DFT results

## TaVC(01$\bar{1}$1) surface (P3m1)
r2SCAN results
surface energy: 2.58 J/m²

## Ca6HfO8 (Fm-3m), start: r²SCAN
GW (G₀W₀@r²SCAN) results
theoretical band gap: 6.99 eV

## stannic iodide (P2$_{1}$/c), $\mathrm{Te_{I}}$
the study of a defect in DD-RSH-CAM (with r²SCAN+rVV10's lattice and size correction) results
defect's donor level by DD-RSH-CAM, below the conduction-band bottom: 2.38 eV
defect's acceptor level by DD-RSH-CAM, above the valence-band top: 2.53 eV
defect's deepest level by DD-RSH-CAM, from the nearer band edge: 1.48 eV

## pyrite-type GeN$_{2}$, $\mathrm{Ti_{Ge}}$
the study of a defect (r²SCAN, against HSE06's band edges) results
defect's formation energy in mid-gap, under the growth that favours it: 1.14 eV